Computed values

We ran HSE on trigonal LaScNi2Sn2 [P-3m1, no. 164] (at 1 GPa) and found that its lowest optical-branch frequency at the BZ center (negative for an imaginary mode) is 94.02 cm-1.
When rhombohedral MgAl2Te4 [R-3m, no. 166] is calculated with PET-MAD-S 1.6+D3(BJ) (machine-learned potential), the lowest optical-branch frequency at the BZ center (negative for an imaginary mode) is 32.65 cm-1, the κ_l,avg (300 K) is 6.611 W/m-K, the phonon thermal conductivity perpendicular to the c-axis at 300 K is 9.186 W/m-K, the lattice thermal conductivity in the c direction at 300 K is 1.460 W/m-K and the mean phonon thermal conductivity κ_ph at 300 K, excluding phonon-isotope scattering is 6.961 W/m-K.
When hexagonal Si2CGe [P63mc, no. 186] is calculated with LDA, the lowest optical-branch frequency at the BZ center (negative for an imaginary mode) is 71.46 cm-1.
We ran GGA-PBEsol on hexagonal MgCN2 [P63/mmc, no. 194] (+1.5% shear strain between [1-100] and [11-20]) and found that its lowest optical-branch frequency at the BZ center (negative for an imaginary mode) is 30.17 cm-1, its κ_l,avg (300 K) is 18.79 W/m-K, its phonon thermal conductivity perpendicular to the c-axis at 300 K is 19.48 W/m-K and its mean phonon thermal conductivity κ_ph at 300 K, excluding phonon-isotope scattering is 19.26 W/m-K.